- GaAl₄N₅ (Imm2, #44), on the lattice of InAl4N5: N12 theoretical band gap 3.16 eV
- AlBNP (C2/m, #12), at 15 GPa: LDA theoretical smallest direct gap 1.439 eV
- antiperovskite Mn₄N (Pm3̄m, #221): LDA+SOC magnetic moment 2.05 μB/atom [measured: saturation moment per atom 0.192 μB (0 K)]
- MnCrSi₂ (P2₁, #4): PBEsol volume 11.5 Å³/atom